Calculated properties

PBEsol, with the gap widened to HSE06's gives ordered CdSn₀.₅Ge₀.₅P₂ [No. 82] an electronic dielectric constant with a scissor shift to the HSE06 band gap of 10.2 and a static relative permittivity εr with the bandgap opened to match HSE06 of 12.9.